Simulation summary

InGaZnO4 (space group P2/m), N on O's site next to a vacancy of In, Ga and Zn ordered in rows, charge -1, spin 1/2, on the In site with 6 O at a mean 2.19 Å and the O site with 1 Ga and 3 In at a mean 2.15 Å, about C1 symmetry, nucleus: N with 1 O at 1.35 Å, 1 Ga at 2.00 Å and 1 In at 2.23 Å, part of the defect and with the most spin by PBEsol on HSE06 geometries (remark: this charge is never the stable one; the sign means little, as η is near 1) -> quadrupole coupling eQVzz/h of ¹⁴N -4.19 MHz
wurtzite GaN (space group P6₃mc), Au_Ga, charge +1, spin 3/2, about C3v symmetry, nucleus: N with 4 Ga at 1.94 to 1.95 Å, 4.92 Å from the atom with the most spin, mean of 3 alike by r2SCAN on HSE06 geometries -> quadrupole coupling eQVzz/h of ¹⁴N 0.17 MHz, net spin on the atom (in its Voronoi cell) 0.028 electrons
wurtzite AlN (space group P6₃mc), Mo_Al, charge +2, spin 1/2, about Cs symmetry, nucleus: N with 1 Mo at 1.88 Å and 3 Al at 1.95 to 2.01 Å, 1.88 Å from the atom with the most spin by r2SCAN on HSE06 geometries -> quadrupole coupling eQVzz/h of ¹⁴N 0.53 MHz, net spin on the atom (in its Voronoi cell) 0.017 electrons
zinc-blende BN, (C_N–Mg_B) defect complex, charge -1, spin 1/2, about C3v symmetry, nucleus: N with 3 B at 1.50 Å and 1 Mg at 1.83 Å, 3.04 Å from the atom with the most spin, mean of 3 alike by r2SCAN on HSE06 geometries -> quadrupole coupling eQVzz/h of ¹⁴N -3.43 MHz, net spin on the atom (in its Voronoi cell) 0.013 electrons